First-principles data

RhCuAl4 (space group C2/m) | rVV10 (remark: doubtful: it includes the strain energy of another functional's geometry) | formation energy: -0.39 eV per atom
Na2InScSe4 (space group I-4) | PET-OMAD-S+D3(BJ) (machine-learned potential) (remark: doubtful: it relaxed to a cell whose proportions differ from the given one's by over 8%) | formation energy: -1.01 eV per atom